Computed values

* ordered Sn0.5Si0.5O2 (Cc), -1.2% uniaxial strain parallel to [010]: LAK mean electron mass 0.49 electron masses
* LaYAl2O6 (P4/mmm), +1.5% [110]/[001] shear strain: DFT (PBE) mean electron mass 0.52 electron masses